Computed values

With LAK on r2SCAN geometries, we obtain for a Zn atom (neighbours O at 1.82, 1.87 and 1.99 Å; nearest metal Zn at 2.90 Å; 2.66 Å from the defect) at interstitial H (charge +1; as a hydroxyl; nearest metals Zn at 2.3 Å, In at 2.6 Å, Ga at 2.6 Å, Zn at 2.7 Å and In at 3.0 Å) in amorphous InGaZnO4 (cooled at 270 K/ps) (remark: such values missed their lab check; a learned potential made the glass) a zinc-67 quadrupolar coupling C_Q of 52.8 MHz and an electric-field-gradient (EFG) asymmetry η of 0.66. With DD-PBE0 + transition-state theory with r2SCAN prefactors, we obtain for interstitial H in amorphous In-Zn oxide (In:Zn = 1:2) (156-atom sample no. 3) (remark: a learned potential made the glass; the activation energy is too high, to judge by measurements) a log₁₀(D / cm² s⁻¹) in charge state +1 at 100 °C of -20.2, a log₁₀(D / cm² s⁻¹) in charge state +1 at 200 °C of -16.0, a log₁₀(D / cm² s⁻¹) in charge state +1 at 300 °C of -13.2 and a log₁₀(D / cm² s⁻¹) in charge state +1 at 400 °C of -11.3. With DD-RSH-CAM, we obtain for Y_Ti in rutile titanium dioxide a shortest Y–O separation, defect charge +1 of 2.12 Å, an off-center distance of the Y dopant, charge state +1 of 0.37 Å, a shortest Y–O separation, defect charge -1 of 2.17 Å and an off-center distance of the Y dopant, charge state -1 of 0.08 Å. Calculations on the reaction MoF6 → MoF5* + F* at a full inhibitor layer of acetic acid (bound by AcOH + OH* → C2H3O2* + H2O; 5.4 per nm²), less one molecule per cell, on amorphous Al₂O₃ surface bearing 7.2 OH groups per nm² (slab cell with a surface area of 1.11 nm²) with r2SCAN+rVV10 (remark: one patch of a glass that a learned potential made; the reference layer relaxed to a lower form; the slab has a lower form) yield a reacting Mo-O distance at the transition state of 2.08 Å, a reacting F-Al distance at the transition state of 1.87 Å and a reacting Mo-F distance at the transition state of 2.62 Å. With r2SCAN ΔSCF on r2SCAN+rVV10 geometries, we obtain for a surface Hf atom (bonded to 6 O, and to I of the adsorbate; 1.6 Å below the adsorbate-free surface's top heavy atom; one of 3 alike) beside intact adsorbed HfI4 on hydroxylated monoclinic HfO2(-111), with 2.3 terminal OH and 2.3 bridging OH per nm² (coverage 0.76 per nm²) (remark: its lab check passed, but had no case like this; at best metastable, as a reacted form is lower; a bond of the surface opens; less sure for a transition metal in a compound) a ΔBE(Hf 4f7/2) vs. the substrate peak of 0.17 eV, an initial-state contribution to the Hf 4f7/2 core-level shift relative to the substrate peak of 0.16 eV and a Hf 4f7/2 XPS shift due to final-state effects, measured from the substrate's own peak of 0.01 eV. With r2SCAN on r2SCAN+rVV10 geometries, we obtain for the reaction Si-O + HCl → Si-Cl + H-O of one molecule with one Si-O bond in OSG (SiCOH) with a Si-CH₂-Si to Si-O-Si ratio of 1:3 (Si₃₂C₁₆O₄₈H₃₂ cell) (single site chosen for a low-energy transition state: bond length 1.63 Å, Si under attack with 3 O and 1 C neighbors, departing O with 2 Si neighbors and a bond angle of 130°) (remark: barely checked against measurements; the glass is a bond-switching model; probably about 0.2 eV too low, to judge by coupled cluster on molecules; the attacked bond doesn't fully break) an E(TS) − E(free molecule) − E(empty glass) of 1.11 eV and a reaction barrier measured from the molecule's most stable state beside the bond of 1.37 eV. With harmonic transition-state theory on rev-vdW-DF2, we obtain for MoF* + H* -> Mo* + HF* on molybdenum(110) (remark: this method missed its lab check on barriers; the saddle is only one stage's, and another may be higher; DFT didn't follow the whole path) a log10(k_f/s⁻¹) at 200 °C, per site at unit coverages of -6.8, a log10(k_f/s⁻¹) at 300 °C, per site at unit coverages of -3.2, a log10(k_f/s⁻¹) at 400 °C, per site at unit coverages of -0.6 and a log₁₀(k_−1/s⁻¹), reverse step, per site with θ = 1 for each reacting adsorbate, T = 300 °C of 12.4. With r2SCAN+rVV10, we obtain for perovskite SrTiO3 with 6 Sn for Ti in 8 formula units (one quasi-random cell, stress-free) (remark: not checked against measurements) a formation energy relative to 0.25 perovskite SrTiO₃ + 0.75 perovskite SrSnO₃ of 25.7 meV per formula unit. With scalar-relativistic ωB97M-V, we obtain for the chromium–thallium neutral-atom pair in isolation (state: lowest found, energy reference: free atoms) (remark: not checked against measurements) a pair interaction energy at an interatomic distance of 0.3 Å of 10731.5 eV, a pair interaction energy at an interatomic distance of 0.35 Å of 7134.8 eV, a pair interaction energy at an interatomic distance of 0.4 Å of 4862.1 eV, a pair interaction energy at an interatomic distance of 0.45 Å of 3430.8 eV, a pair interaction energy at an interatomic distance of 0.5 Å of 2491.5 eV and a pair interaction energy at an interatomic distance of 0.6 Å of 1368.4 eV. With r2SCAN+rVV10, we obtain for atomic F adsorbed on a free sheet of graphene (θ = 0.77 nm⁻²) an adsorption-induced deformation energy of the surface of 0.86 eV, an E_int between the deformed adsorbate and surface of -2.38 eV, a non-local van der Waals contribution to the adsorption energy of -0.07 eV, a change in vibrational zero-point energy (ZPE) due to adsorption of 0.06 eV and a highest harmonic vibrational frequency of the adsorbate of 425 cm⁻¹. Calculations on Cu_Ga in gallium antimonide (GaSb) with r2SCAN+rVV10 yield a shortest Cu–Sb separation, defect charge -1 of 2.50 Å and an off-center distance of the Cu dopant, charge state -1 of 0.05 Å. With r2SCAN+rVV10//rev-vdW-DF2, we obtain for cyclo[CH(SiH)CHCHCHCH]/δ-Ni₂Si(100), Ni-terminated (axes b < a < c) (remark: the same calculation in rev-vdW-DF2 missed its lab check) a reaction energy to form it from the gases SiH₄, CH₄ and H₂ of 3.83 eV. Calculations on the loss of PH₃ from GaH₃(PH₃) to give GaH₃ in the gas phase with B2GP-PLYP-D3(BJ)//ωB97X-D3(BJ) (remark: not checked against measurements) yield a bond dissociation energy (BDE) at 0 K of 0.52 eV. Calculations on Al–F scission in adsorbed Al(CH₃CH(CH₂)CH₃)3F yielding surface-bound Al(CH₃CH(CH₂)CH₃)3 and F fragments on Al/Rh-terminated RhAl(110) with harmonic transition-state theory on r2SCAN+rVV10//rev-vdW-DF2 (remark: the same calculation in rev-vdW-DF2 missed its lab check on barriers) yield a decadic logarithm of the forward rate coefficient in s⁻¹ at 200 °C of 0.7, a decadic logarithm of the forward rate coefficient in s⁻¹ at 300 °C of 2.7, a decadic logarithm of the forward rate coefficient in s⁻¹ at 400 °C of 4.2 and a log₁₀(k_−1/s⁻¹), reverse step, per site with θ = 1 for each reacting adsorbate, T = 300 °C of 7.0. With PBEsol on HSE06 geometries, we obtain for Ge on Si's site next to interstitial O in α-quartz SiO2 (space group P3221) (charge +2, spin 1, about C1 symmetry, nucleus: O with 1 O at 1.22 Å and 1 Si at 1.93 Å, 1.22 Å from the atom with the most spin) a Fermi contact hyperfine coupling a_iso of ¹⁷O of -23.4 MHz, an anisotropic part b of the ¹⁷O hyperfine interaction (A∥ = a_iso + 2b) of 31.3 MHz, a ¹⁷O NQCC of -9.49 MHz and a net spin within the atom's Voronoi cell of 0.698 electrons. With DFT (LDA), we obtain for polar orthorhombic HfO₂ (space group 29) with cation-site Sc at 6.25% and compensating O vacancies on 1.56% of the O sublattice (uniform switching with polar-spacer interchange, (001) film, ε_biax = -3%, one quasirandom Hf₃₀Sc₂O₆₃ cell) (remark: not checked against measurements) a ΔE_sw (switching barrier) of 64.0 meV per formula unit, a ΔE between final and initial polarization states, E_final − E_initial, with dopants kept on their original sites of 20.7 meV per formula unit and a spontaneous polarization P_s (half the switched charge along c) of 60.1 μC cm⁻².